Compound, Symmetry, Case, Method, Result
AgHg2InSe4, Cm, -, HSEsol, net magnetic moment μ 0.00 μB/atom
FeAs2O6, P-31m, -, r2SCAN+U, volume 10.2 Å³/atom
YPt8P2, C2/m, "(20-1) surface, slab: large", RPBE, energy of sulfur adsorption with the revised Perdew–Burke–Ernzerhof (RPBE) functional -1.224 eV
ordered GeTe0.5Se0.5, Pm, -, HSE06 with spin-orbit coupling, "HSE06+SOC band gap 0.09 eV; VB-edge spin splitting Δv from HSE06 173 meV; CB-edge spin splitting Δc from HSE06 7 meV; linear spin-splitting coefficient at the conduction band minimum (HSE06) 0.55 eV Å; relative weight of the Rashba component in the HSE06 conduction-band-edge spin texture 88 %; proportion of conduction band edge spin polarization along one axis, HSE06 hybrid functional 82 %"
PbSn4Te5, I4/mmm, -, HSE06, calculated band gap 0.37 eV
LuGaO3, P63/mmc, -, r²SCAN, E_form -2.97 eV per atom
NiCrTe4, P2/m, -, r2SCAN+rVV10, largest atomic magnetic moment 2.97 μ_B; saturation magnetization 0.00 T; absolute value of the spin polarization at EF 0.00 %; min(E_non-FM) − EFM -23 meV per magnetic atom
ZnBe2Te3, Cc, neutral Te vacancy, r2SCAN+rVV10, total magnetic moment change ΔM upon vacancy formation 0.00 μ_B
schafarzikite-type NiSb2O4, -, (100) slab, r²SCAN, specific surface energy 0.49 J/m²
Nd3SbSe2, Immm, -, r²SCAN, volumetric mass density 6.87 g/cc; energy relative to competing phases 7 meV/atom; density of states at the Fermi energy 0.43 per eV per atom
Ca3YIn4, P4/mmm, (111) slab, r²SCAN, specific surface energy 0.81 J/m²
Be35RhO36, P3m1, -, r²SCAN, volumetric mass density 3.25 g/cc; energy relative to competing phases 66 meV/atom; atomization energy per atom 6.19 eV per atom